DFT results

crystal, symmetry, functional, remark, result
MnFe₄Pt₃Co₄, Pmmm, HSE, doubtful: it relaxed to a cell whose proportions differ from the given one's by over 8%, heat of formation -0.4 eV/atom
Rb₂MgH₄, I4/mmm, GGA-PBEsol, -, volumetric mass density 2.797 g/cm3; mean nearest-neighbour distance 2.261 angstrom; cell length a 4.112 angstrom; c-axis lattice parameter 13.99 angstrom; average of the 9 shortest interatomic distances from the Rb site 2.904 angstrom